Simulation summary

Cr3TeI6Br (No. 156) was studied in r2SCAN+U+rVV10, where its basal-plane hole effective mass equals 1.9 m₀ and its hole effective mass along the c axis equals 1.0 m₀.
Ni2Zr3Y2 (No. 12) was studied in r2SCAN meta-GGA, where its width of the hyperbolic frequency range equals 0.00 eV and its absorptive part ε2 of the interband dielectric function averaged from 800 to 2500 nm equals 41.
Within r2SCAN meta-GGA, AlGa3Zn (No. 2) is found to have a C24 of 5.8 GPa, a C25 of -2.1 GPa, a C26 of -9.2 GPa, a C34 of 18.1 GPa, a C35 of -3.0 GPa and a C36 of 0.2 GPa.
In5Pt3Ca2 (No. 36) was studied in r2SCAN meta-GGA, where its ρλ along the worst axis equals 43.6 ×10⁻¹⁶ Ω m².
AlCa11As9 (No. 45) was studied in r2SCAN meta-GGA, where its formation enthalpy equals -1.35 eV/atom.
Y2AgIn (Fm-3m) was studied in r2SCAN meta-GGA, where its Y 4d contribution to N(EF) in states per eV per Y atom equals 0.99, its Ag 4d contribution to N(EF) in states per eV per Ag atom equals 0.062, its In 5s contribution to N(EF) in states per eV per In atom equals 0.009 and its In 5p contribution to N(EF) in states per eV per In atom equals 0.11.
CuRu3Ti4 (No. 47) was studied in r2SCAN meta-GGA, where its L* value equals 78, its CIELAB a* equals 0.00, its CIELAB b* equals -3 and its chroma (C*ab) equals 3.
Within r2SCAN meta-GGA, Ru3NbZr2 (No. 65) is found to have a formation enthalpy of -0.55 eV/atom.
Within r2SCAN meta-GGA, W2ScCuO8 (No. 15) is found to have a non-SOC r2SCAN band gap of 0.95 eV.
Within r2SCAN meta-GGA, Np3CmO8 (No. 166) is found to have a ΔE_hull of 15 meV/atom, an atomization energy per atom of 6.88 eV/atom, a ρ_calc of 11.29 g/cm^3, a total magnetization of 15 μB per formula unit and a ΔEf with SOC of -3.588 eV/atom.
C13H10BrN3O2 (No. 2) was studied in r2SCAN+rVV10, where its m*_DOS (electrons) equals 7.3 m₀, its conduction-band effective DOS at 300 K equals 5e+20 cm⁻³, its energy separation to the next conduction band equals 0.02 eV, its effective mass of a hole (m*h) equals 8.2 m₀, its mh* (DOS) equals 7.7 m₀ and its effective density of states in the valence band at 300 K equals 5.3e+20 cm⁻³.
MnTl3K3Br8 (No. 166) was studied in HSE06 hybrid DFT, where its max. abs. magnetic moment per Mn atom (within atomic spheres) equals 4.60 μ_B.
Within r2SCAN+U, VMg6CaO8 (No. 123) is found to have a basal-plane hole effective mass of 1.9 m₀.
VCs3Cl7 (No. 127) was studied in r2SCAN+U+rVV10, where its net magnetization equals 0.09 μB/atom.
Within r2SCAN meta-GGA, Pd9V2Hf (No. 139) is found to have a net magnetization of 0.00 μB/atom.
Within r2SCAN meta-GGA, TiPd4Au5 (P-1) is found to have a V/N of 16.2 Å³ per atom.